At the transition-state theory on optB88-vdW//r²SCAN+rVV10 level, trimethylindium adsorbed on a full inhibitor layer of butanethiol (bound by BuSH + OH* → C4H9S* + H2O; 3.3 per nm²), less one molecule per cell, on amorphous HfO2 with 6.7 OH per nm² (1.19 nm² cell, gas at 10 Pa) (remark: not checked against measurements; one patch of a glass that a learned potential made; with estimated vibrations) shows a log10 of the fractional coverage of physisorbed or chemisorbed intact molecules in equilibrium with the gas at 250 °C, not counting reactions of -4.3.